Computed values

Cd3Zn2S4Se (space group R3m), -0.5% uniaxial strain along [11-20] / PBEsol / lowest optical phonon at the zone centre (negative if imaginary) 26.51 cm⁻¹
Sc2LaAl9 (space group #166) / PET-OMat-S (machine-learned potential) / lowest optical phonon at the zone centre (negative if imaginary) 99.52 cm⁻¹